Simulation summary

Compound	System	Functional	Remark	Energy (enthalpy) with respect to AbC AcB stacking [meV per unit cell]	Vertical distance between the nearest atomic planes of adjacent layers [Å]
PtSe2/PtSe2 bilayer in AbC CbA registry with the top layer rotated in plane by 180°	under a vertical pressure of 1 GPa, sites lettered from the bottom, anions in capitals	r²SCAN+rVV10	not checked against measurements	171.40	3.652
antiparallel HfS2 homobilayer with an interlayer registry midway between AbC AcB and AbC BaC	under a vertical pressure of 8 GPa, sites lettered from the bottom, anions in capitals	optB86b-vdW	not checked against measurements; sensitive to the choice of valence shells	54.06	2.564